Computed values

* Sc2Ti2O7 in C2/m, (20-1) surface: r²SCAN specific surface energy 1.1 J/m^2
* SnTe3 in P4/mmm, (114) facet: r²SCAN+rVV10 specific surface energy 0.3 J/m^2
* GaInO2 in Ima2, (011) facet: r²SCAN specific surface energy 0.6 J/m^2
* Zr5O2 in C2/c, (100) facet: r²SCAN specific surface energy 1.9 J/m^2
* Bi2Ti2SrO in P4/mmm, (001) facet: r²SCAN specific surface energy 0.5 J/m^2
* Tl2B2Se7 in C2/c, (10-1) facet: r²SCAN specific surface energy 0.1 J/m^2
* InAsS4 in I-4, (211) facet: r²SCAN+rVV10 specific surface energy 0.4 J/m^2
* Pd3Ba5 in C2/m, (15-1) facet: r²SCAN specific surface energy 0.4 J/m^2
* AlGa7Cu8O16 in P1, (10-2) facet: r²SCAN specific surface energy 1.0 J/m^2
* HfNb2C2 in Immm, (103) surface: r²SCAN+rVV10 specific surface energy 2.5 J/m^2
* Mg3WO6 in R-3, (21-34) surface: r²SCAN specific surface energy 1.3 J/m^2
* Cr4Re in I4/m, (210) surface: r²SCAN specific surface energy 2.8 J/m^2
* ZnCu2SiTe2Se2 in C2, (210) facet: r²SCAN specific surface energy 0.4 J/m^2
* Zn15MoO16 in Cm, (010) surface: r²SCAN specific surface energy 1.0 J/m^2
* HgCs2SiTe4 in I-42m, (110) facet: r²SCAN+rVV10 specific surface energy 0.2 J/m^2
* γ-Ni31Si12, (10-11) facet, spin-unpolarized: GGA-PBEsol specific surface energy 2.4 J/m^2